DFT results

With optB88-vdW//r2SCAN+rVV10, we obtain for HfCl4 adsorbed on a full inhibitor layer of dichlorodimethylsilane (bound by SiMe2Cl2 + H* → SiC2H6Cl* + HCl; 3.3 per nm²), less one molecule per cell, on amorphous HfO2 with 6.7 OH per nm² (1.19 nm² cell) (remark: not checked against measurements; one patch of a glass that a learned potential made) a ΔE_ads for the molecularly adsorbed state (negative = stable) of -1.10 eV.